Calculated properties

NiAs-type ZrTe in No. 194; HSE06; theoretical band-gap energy 0.00 eV
BaSiF6 (001) surface in No. 225, 12.8 Å thick; r2SCAN+D4+SOC; surface energy σ 0.31 J/m²